First-principles data

formula  functional  remark  reaction barrier measured from the adsorbed reactant [eV]
MoO₂(C₂H₄)Cl* dissociation into MoO₂Cl* and C₂H₄* on Mo(110)  RPBE//rev-vdW-DF2  -  0.63
H-transfer step from adsorbed CHCHCHCC to the Ru(101̄1) surface, CHCHCHCC* → CCHCHCC* + H*  optB88-vdW//rev-vdW-DF2  the same calculation in rev-vdW-DF2 missed its lab check  0.54